According to r2SCAN+rVV10, Cd adatom on a free-standing 1T-SnS2 monolayer containing a single top-layer S vacancy (where it lands from below) (remark: the spin state depends on the k-mesh) has a site-projected moment of Cd (Hirshfeld scheme) of 0.00 μB and a total magnetic moment of 0.0 μB.